Calculations on an O atom (bonded to H and C; donating an H bond to O) of gaseous acetylacetone (enol) (Hacac) (isolated, in vacuum) with PBEsol ΔSCF on r²SCAN+rVV10 geometries yield an O 1s XPS binding energy on the vacuum scale with single-line experimental calibration of 538.72 eV and an E<sub>B</sub>(O 1s) − E<sub>B</sub>(O 1s of O bonded to 2 H in gas-phase H<sub>2</sub>O) of -1.18 eV.
With DFT-PBEsol, we obtain for Ge:ZrO<sub>2</sub>, tetragonal P42/nmc, 3.12% cation-site substitution with 1.56% O-site vacancies that are not charge-compensated (fully relaxed Zr<sub>31</sub>GeO<sub>63</sub> supercell, one special quasi-random structure) (remark: not checked against measurements) a mean electronic dielectric constant of 5.65.
With a mean-field microkinetic model on rev-vdW-DF2 (worse than guessing on published processes), we obtain for thermal ALD of NiAl on Al/Ni-terminated NiAl(110) from NiCl2, then Al(C2H5)3 (doses: 10 Pa for 2 s then 100 Pa for 10 s, with 5 s purges) (remark: this model missed its lab check; growth from the precursor alone may be false; self-limited growth, off the film's composition, with solid C favoured; the amount may depend on the film's assumed reach) a net areal density of Al atoms added per cycle at 400 °C of 31 atoms/nm² and a net areal density of Ni atoms added per cycle at 400 °C of 21 atoms/nm².
With CCSD(T)//ωB97X-D3(BJ), we obtain for the gas-phase dissociative ionization e⁻ + AlH2(OEt) → AlH(OEt) + H⁺ + 2 e⁻ (remark: not checked against measurements) a thermochemical threshold at 0 K of 17.21 eV.
Calculations on an O atom (neighbours Ga at 1.85 Å (which has 4 O), Zn at 2.03 Å (3 O), In at 2.07 Å (5 O); 3.57 Å from the defect) at an O vacancy holding one H (charge +1; as H on metal; the missing O was bonded to 3 In and 1 Zn; nearest metals In at 1.8 Å, In at 2.5 Å, In at 2.8 Å, In at 2.9 Å and Zn at 3.0 Å) in low-density amorphous structure of InGaZnO<sub>4</sub> at 5.53 grams per cubic centimetre with HSE06 on r²SCAN geometries (remark: such values missed their lab check; a learned potential made the glass) yield a ¹⁷O quadrupolar coupling constant C_Q of 5.92 MHz and an electric field gradient asymmetry parameter of 0.35.
Calculations on gaseous Co(MeCp) (name: (methylcyclopentadienyl)cobalt) with B2GP-PLYP-D3(BJ)//ωB97X-D3(BJ) (remark: not checked against measurements) yield an EA (vertical) of 0.74 eV, an AEA of 0.77 eV and a VDE of the anion of 0.82 eV.
With RPBE on rescaled r²SCAN geometries, we obtain for a free-standing [111] nanowire (d = 0.75 nm) of cubic tantalum metal (Im-3m) (7 atoms/cell, 300 K, I ∥ wire axis) (remark: not checked against measurements; functionals differ widely on its moments) a ballistic conductance G<sub>b</sub> of 8.80 G₀, a ballistic conductance per unit cross-sectional area of 1.51 ×10¹⁵ S/m², a ratio of ballistic conductance per cross-sectional area to that of the bulk of 0.896 and a CRTA conductivity divided by the bulk value at identical τ of 0.692.
Calculations on a Si atom (bonded to 4 O at 1.61 to 1.63 Å; 1.9 Å into the amorphous SiO2 from the Si0.5Ge0.5/SiO2 interface at the channel's upper face) in a stack of HfO2/SiO2 on Si0.5Ge0.5(001) strained to Si with HSE06 ΔSCF (remark: atoms' shifts narrowly missed their lab check; one small model of the interface; the alloy is an ordered stand-in; the frozen core made Si's shifts 12% too large in test molecules; includes this model's interface dipole) yield a ΔBE(Si 2p) vs. the Si<sub>0.5</sub>Ge<sub>0.5</sub> interior mean of 3.65 eV.
With DFT (r2SCAN), we obtain for cleavage fracture on (310) planes in cubic molybdenum (Im-3m) (split where the atomic layer spacing is 1.00 Å) (remark: r2SCAN probably overstates the clean faces' magnetism) a cleavage stress σ at an opening of 0.15 Å (unrelaxed) of 21.1 GPa, a cleavage stress σ at an opening of 0.3 Å (unrelaxed) of 33.4 GPa, a cleavage stress σ at an opening of 0.45 Å (unrelaxed) of 39.4 GPa, a cleavage stress σ at an opening of 0.6 Å (unrelaxed) of 41.2 GPa, a cleavage stress σ at an opening of 0.8 Å (unrelaxed) of 39.8 GPa and a cleavage stress σ at an opening of 1.05 Å (unrelaxed) of 35.1 GPa.
Calculations on the (313) twin boundary in C54 TiSi2 (with a the shortest axis and c the longest) with RPBE (remark: not checked against measurements) yield an ideal work of separation of 2.07 J/m^2.
With RPBE on rescaled r²SCAN geometries, we obtain for Cl bound to the N vacancy in hexagonal tantalum mononitride (P-62m) (Cl with 5 Ta and 4 N neighbors, incl. vacancy formation, μ_Cl from HCl with H<sub>2</sub> released, μ_N from pure N) (remark: not checked against measurements) a solution energy without ZPE correction of 7.33 eV and a solution energy E<sub>sol</sub> with r²SCAN ZPE of 7.36 eV.
With B2GP-PLYP-D3(BJ)//ωB97X-D3(BJ), we obtain for bond scission in a free B(CF<sub>3</sub>)<sub>3</sub> molecule to form B(CF<sub>3</sub>)<sub>2</sub> and CF<sub>3</sub> (remark: not checked against measurements) a ΔE<sub>diss</sub>(0 K) of 4.22 eV.